Calculations on Sr2N2Cl (space group C2/c, #15) with MACE-MPA-0 (machine-learned potential) yield a bulk modulus of 44 GPa.
Calculations on WRuIr2 (space group I4/mmm, #139) with MACE-MPA-0 (machine-learned potential) yield an elastic constant C44 of 279.5 GPa, a Poisson's ratio (Hill average) of 0.242, a longitudinal speed of sound in a polycrystal of 6.072 km/s, a transverse speed of sound in a polycrystal of 3.542 km/s and an elastic Debye temperature of 477.2 K.